DFT results

RPBE//rev-vdW-DF2 gives the surface step NH3* + Cl* → NH2* + HCl* on an Mo(110) slab carrying 5.3 preadsorbed Cl atoms per nm² (periodic surface cell of 1.12 square nanometres) (remark: not checked against measurements; the layer rearranges into a higher form than its reference, and a lower one may exist; an adsorbed state may be short-lived) a reaction energy with each species adsorbed separately of 1.25 eV. RPBE//rev-vdW-DF2 predicts that the reaction Ti(N(CH3)2)Cl2* → TiCl2* + N(CH3)2* on Al-terminated Al3Ti(110) (remark: this method puts whole depositions too far uphill) has a reaction energy with each species adsorbed separately of 0.08 eV.